First-principles data

O/H-Ge(111) (one H atop every surface Ge, 1.6 O per nm²), removal of one surface atom as GeO(g), 1.25 nm² cell by RPBE//r2SCAN+rVV10 (remark: not checked against measurements; an upper bound) -> removal energy (at the easiest site found, with any ligands taken from the surface) 2.85 eV
clean CoSi2(111) (Si-Co-Si trilayer at the surface) after uptake of 12.8 Br/nm², removal of one surface atom as SiBr4(g), 1.10 nm² cell by r2SCAN+rVV10 (remark: not checked against measurements; a rebuilt layer, which a real surface needn't reach; an upper bound) -> removal energy (at the easiest site found, with any ligands taken from the surface) 0.45 eV